Simulation summary

HSE06+D3 run on C18H8N4O2 (space group C2/m, #12), external pressure of 2 GPa (remark: doubtful) finished: electron effective mass = 1.25 m0
r2SCAN meta-GGA run on Ru2Co3Ni (space group Pm, #6) finished: min. Ni–1NN distance = 2.463 angstrom, d_max from Ni to its first coordination shell = 2.627 angstrom
HLE17 run on baddeleyite (zirconium dioxide), shear strain of +2.25% between the [100] and [010] directions finished: electron effective mass = 1.87 m0
HSE06 hybrid DFT run on MgAl2P2 (space group P63/mmc), on the lattice of MgIn2P2 finished: calculated minimum vertical band gap = 1.741 eV